DFT results

Within r²SCAN, LiNaO (Pnma) is found to have a formation enthalpy of -1.63 eV/atom.
Within r2SCAN+rVV10, Ag2PdF6 (P-31m) is found to have a formation enthalpy of -1.44 eV/atom.
tolbachite (Cl2Cu) was studied in r²SCAN, where its formation enthalpy equals -0.76 eV/atom. When it is measured, the formation enthalpy is -220.1 kJ/mol (298 K).
Within r²SCAN, O4ReTl (Cmcm) is found to have a formation enthalpy of -1.63 eV/atom.
La3RhTe4 (R3m) was studied in GGA-PBE, where its formation enthalpy equals -1.35 eV/atom.
Pd2TiZn (P6_3/mmc) was studied in r²SCAN, where its formation enthalpy equals -0.49 eV/atom.
Cr2Si6W (I4/mmm) was studied in r²SCAN, where its formation enthalpy equals -0.26 eV/atom.
Cs2AgAuCl6 (P21) was studied in r2SCAN+rVV10, where its formation enthalpy equals -1.30 eV/atom.
BrH3Si (P2_1/c) was studied in r2SCAN+D4, where its formation enthalpy equals -0.24 eV/atom.
BeGeNa2O4 (Pc) was studied in r²SCAN, where its formation enthalpy equals -2.20 eV/atom.
Within r²SCAN, AlScSi (Cmmm) is found to have a formation enthalpy of -0.45 eV/atom.
Within GGA-PBE, Co17Sr2 (R-3m) is found to have a formation enthalpy of 0.11 eV/atom.